Simulation summary

Calculations on bulk fcc Cu without defects (mode I loading normal to (001) at 0 K, fixed cross-section, no shear, slip suppressed by the minimum cell size, tension positive) with DFT-PBEsol yield a normal stress (at 0% strain) of 0.0 GPa, a normal stress (at 3% strain) of 5.6 GPa, a normal stress (at 6% strain) of 10.5 GPa, a normal stress (at 9% strain) of 14.6 GPa, a normal stress (at 12% strain) of 18.0 GPa and a normal stress (at 15% strain) of 20.8 GPa.
Calculations on the (10-13)[1-210] symmetric tilt grain boundary in hcp Ru (extension normal to the interface at 0 K, in-plane cell vectors frozen, 44-site bicrystal, minimum width 2.7 Å, interfaces 13 Å apart, 450 eV kinetic energy cutoff, strain relative to the solute-free bicrystal length, tensile stress positive) with RPBE (remark: not fully relaxed) yield a normal stress (at 12% strain) of 21.5 GPa.